Calculated properties

mBEEF predicts that In₂ZnSc (space group P4/mmm) (remark: doubtful: it includes the strain energy of another functional's geometry) has an E_f of -0.41 eV atom⁻¹.

r2SCAN gives Ti2RuZn (space group P4/mmm) a cell parameter a of 3.088 Å, a unit-cell parameter c of 6.217 Å, a crystallographic density Dx of 7.344 g/cm3, an avg. NN distance rNN of 2.666 Å, a shortest bond length from Zn to its first coordination sphere of 2.709 Å and a first-shell Zn bond distance (max.) of 2.709 Å.

r2SCAN gives Ti3Ag5 (space group Amm2) an electronic density of states near the Fermi level (within about 0.4 eV) of 0.702 states/eV per atom, a spin polarization ratio near the Fermi energy of 10.24 %, a frequency of the highest optical mode at Γ in the computed cell of 214.6 cm-1, a maximum site-projected spin moment of 1.247 Bohr magnetons and an enthalpy of mixing ΔH_mix with respect to pure P63/mmc titanium and P63/mmc silver of 95.60 meV/atom.

MACE-MPA-0 (machine-learned potential) gives Hf₃Si₅ (space group P6̄2m) a lowest optical phonon frequency at Γ (imaginary shown as negative) of 88.78 cm-1.

DD-r²SCANH gives Ba₄AsBrCl₄ (space group Cm) a calculated band gap Eg of 3.34 eV.

SevenNet-l3i5 (machine-learned potential) predicts that Zr₂Hf₂As (space group P3̄m1) has a C44 of 48.34 GPa, a Voigt-Reuss-Hill Poisson ratio ν_VRH of 0.372, a polycrystalline P-wave velocity of 4.062 km s⁻¹, a polycrystalline shear wave velocity of 1.833 km s⁻¹ and a Debye temperature (elastic) of 216.7 K.

HSE06 predicts that AuPtBa₂ (space group Amm2) has a volume of 32.0 Å^3/atom.

MACE-MPA-0 (machine-learned potential) gives ZnBe₅ (space group F4̄3m) a polycrystalline P-wave velocity of 8.855 km s⁻¹, a polycrystalline shear wave velocity of 5.754 km s⁻¹ and a Debye temperature (elastic) of 910.3 K.

PBEsol predicts that VGaNaO₄ (space group I4̄) has an electronic density of states near the Fermi level (within about 0.2 eV) of 0.603 states/eV per atom, a spin polarization ratio near the Fermi energy of 100 %, an arithmetic mean of the Voigt and Reuss shear moduli of 15.81 GPa, a Hill Young's modulus EH of 42.15 GPa, a C11 of 63.71 GPa and a C12 of 33.07 GPa.

PBEsol predicts that CdZn3STe3 (space group R3m) (remark: doubtful) has a static relative permittivity of 11.7.

SevenNet-0 (machine-learned potential) predicts that Cu₃SbTe₃S (space group R3m) has a bulk elastic modulus of 43 GPa.

vdW-DF-cx gives Pd₃Nb₂Ta (space group P4/mmm) an electronic density of states near the Fermi level (within about 0.2 eV) of 0.813 states/eV per atom.

r2SCAN predicts that Al₃Pd₅ (space group Cmmm) has an electronic density of states near the Fermi level (within about 0.2 eV) of 0.363 states/eV per atom.

M06-SX gives CdSb2 (space group Pna21) a calculated min. direct gap of 1.262 eV.

PBEsol predicts that Pt₂Mo₂Ti₃Hf (space group I4mm) has a volume of 15.9 Å^3/atom.

HSE06+BSE predicts that TeO2 (space group Fdd2) (at 5 GPa) has a lowest direct exciton binding energy of 0.495 eV, an optical gap (lowest bright exciton) of 4.780 eV and a refractive index at λ = 589 nm from the Bethe–Salpeter equation of 2.358. Experimentally, TeO2 (P41212) at ambient pressure has a refractive index of 2.26 (at 633 nm).

PBEsol predicts that ZrNbAl6 (space group Cmmm) (remark: without LO-TO splitting) has an ω_max(Γ) of 369 cm-1.

PET-OMAD-S (machine-learned potential) gives Al₄CuRh (space group P3m1) a lowest optical phonon frequency at Γ (imaginary shown as negative) of 43.82 cm-1.

PBEsol gives Cu₂Eu₂SiGe (space group P6̄m2) a volume of 20.1 Å^3/atom.

SCAN+rVV10 gives SrBaKRbI₆ (space group R3) an E_f of -2.04 eV atom⁻¹.

r2SCAN predicts that BeMg3TeS3 (space group Cm) has a crystallographic density Dx of 2.782 g/cm3, an avg. NN distance rNN of 2.342 Å, a cell parameter a of 13.58 Å, a cell length b of 3.977 Å, a unit-cell parameter c of 6.862 Å and a β angle of the conventional unit cell of 100.1 deg.

PBEsol predicts that MgHfN2 (space group R-3m) (at 7.5 GPa) has a calculated min. direct gap of 2.263 eV.

vdW-DF predicts that SrCa3S4 (space group P4/mmm) has a hole effective mass (harmonic mean over directions) of 0.537 m_e.

r2SCAN predicts that Ir₂Si₃ (space group P3̄m1) (lattice parameters set to Co₂Si₃ values) has an electron-phonon resistivity at 300 K of 16.9 μΩ cm.